Computed values

Compound, System, Functional, Remark, "Removal energy (at the easiest site found, with any ligands taken from the surface) [eV]"
"originally adsorbate-free Si(100) with buckled dimer rows in p(2×2) order, with 13.5 Cl nm⁻² added by adsorption", "removal of one surface atom as SiCl3(g), 1.18 nm² supercell", rev-vdW-DF2//r²SCAN+rVV10, "not checked against measurements; a rebuilt layer, which a real surface needn't reach; an upper bound", 2.36